Calculated properties

transition-state theory on optB88-vdW//r2SCAN+rVV10 (no better than guessing on published processes) run on bare Mo(110) versus amorphous SiO2 with 4.1 OH per nm², initial uptake of (1,3-cyclohexadiene)(p-cymene)ruthenium with no inhibitor, precursor at 10 Pa (remark: r2SCAN+rVV10 missed its lab check on sticking probabilities; first steps on ideal surfaces, not a film's selectivity; one patch of a glass that a learned potential made; the limits are for a further step that takes 1 s or no time; the slab has a lower form; this approach missed its lab check on selectivity; uptake on Mo(110) may be too high; uptake on SiO2 may be too low) finished: lower bound on log10 of the ratio of uptake rates, Mo(110) to SiO2, at 150 °C = 0.0, lower bound on log10 of the ratio of uptake rates, Mo(110) to SiO2, at 250 °C = 0.0, lower bound on log10 of the ratio of uptake rates, Mo(110) to SiO2, at 350 °C = 0.4, upper bound of log_10(r_Mo(110)/r_SiO2), r = uptake rate, at 150 °C = 4.1, upper bound of log_10(r_Mo(110)/r_SiO2), r = uptake rate, at 250 °C = 7.2, upper bound of log_10(r_Mo(110)/r_SiO2), r = uptake rate, at 350 °C = 8.7